Computed values

Within DFT-r2SCAN, C54 titanium disilicide (space group #70) (at T = 300 K) (remark: metallic, and in good metals electrons carry most of the heat; the lattice part leaves out scattering by electrons, so may be too high) is found to have an electronic thermal conductivity κe at 300 K estimated using the Wiedemann-Franz law of 66 W/(m K), a phonon thermal conductivity of 31 W/(m K), a kL (no isotope scattering) of 35 W/(m K), a κL at 100 nm grain size of 20 W/(m K), a phononic thermal diffusivity of 12 mm²/s, a constant-volume heat capacity of 2.54 MJ/(m³ K) and an anharmonic phonon linewidth as a percentage of phonon frequency (weighted by heat capacity) of 0.32. In the lab, it shows a thermal conductivity of 46.4 W/(m K) (293 K).
Within r2SCAN+rVV10, MnGa2TeSe3 (space group #1) (at T = 600 K) is found to have a lattice thermal conductivity along the a axis of 2.2 W/(m K), a LTC along the b-axis of 2.3 W/(m K) and a c-axis lattice thermal conductivity of 3.0 W/(m K).